Computed values

monoclinic HfO2, Cu_Hf defect, total magnetic moment 1 μB for q = -2 and 0 μB for q = -3 | HISS (remark: such values missed their lab check) | Franck–Condon energy EFC in final charge state -2, from the ground-state geometry of initial charge state -3 1.18 eV | HR factor, q = -2, starting at the q = -3 geometry 27 | 1D effective phonon energy ħΩ, charge -2, -2/-3 CCD 37 meV | Franck–Condon energy EFC in final charge state -3, from the ground-state geometry of initial charge state -2 1.22 eV | HR factor, q = -3, starting at the q = -2 geometry 31 | 1D effective phonon energy ħΩ, charge -3, -2/-3 CCD 34 meV
alpha-quartz SiO2 in P3221, Ga on Si's site, net spin 2 μB at charge +1 and 1 μB at charge 0, in a metastable form at charge 0 | HISS (remark: from an extrapolated curve; such values missed their lab check) | Franck–Condon energy EFC in final charge state +1, from the ground-state geometry of initial charge state 0 1.35 eV | HR factor, q = +1, starting at the q = 0 geometry 30
Si, B_i defect, total magnetic moment 0 μB for q = +1 and 1 μB for q = 0 | DFT-r2SCAN (remark: one charge is never the lowest (negative U); such values missed their lab check) | Franck–Condon energy EFC in final charge state +1, from the ground-state geometry of initial charge state 0 0.64 eV | HR factor, q = +1, starting at the q = 0 geometry 22 | 1D effective phonon energy ħΩ, charge +1, +1/0 CCD 29 meV | 1D effective phonon energy ħΩ, charge 0, +1/0 CCD 21 meV
β-Si3N4 in P6_3/m, C_i defect, total spin moment of 1 μB in the +1 charge state and 2 μB in the 0 charge state, with a metastable structure in the 0 charge state | DFT-HSE06 (remark: such values missed their lab check) | Franck–Condon energy EFC in final charge state +1, from the ground-state geometry of initial charge state 0 1.44 eV | HR factor, q = +1, starting at the q = 0 geometry 17 | 1D effective phonon energy ħΩ, charge +1, +1/0 CCD 81 meV | 1D effective phonon energy ħΩ, charge 0, +1/0 CCD 46 meV | full width at half maximum of the emission band at 0 K for hole capture at charge 0 0.44 eV
wurtzite GaN in P63mc, interstitial Rh, net spin 1 μB at charge +2 and 2 μB at charge +1 | DFT-HSE06 (remark: such values missed their lab check) | Franck–Condon energy EFC in final charge state +2, from the ground-state geometry of initial charge state +1 0.83 eV | HR factor, q = +2, starting at the q = +1 geometry 24 | 1D effective phonon energy ħΩ, charge +2, +2/+1 CCD 30 meV | Franck–Condon energy EFC in final charge state +1, from the ground-state geometry of initial charge state +2 0.86 eV | HR factor, q = +1, starting at the q = +2 geometry 26 | 1D effective phonon energy ħΩ, charge +1, +2/+1 CCD 29 meV
InGaZnO4 in P2/m, F_i defect, cation-ordered structure, total magnetic moment 1 μB for q = 0 and 0 μB for q = -1 | HISS (remark: from an extrapolated curve; such values missed their lab check) | Franck–Condon energy EFC in final charge state 0, from the ground-state geometry of initial charge state -1 1.53 eV
4H-SiC in P63mc, B on Si's site, on the hexagonal site of Si, net spin 1 μB at charge 0 and 0 μB at charge -1 | DD-r2SCAN (remark: from an extrapolated curve; such values missed their lab check) | Franck–Condon energy EFC in final charge state 0, from the ground-state geometry of initial charge state -1 0.72 eV | HR factor, q = 0, starting at the q = -1 geometry 15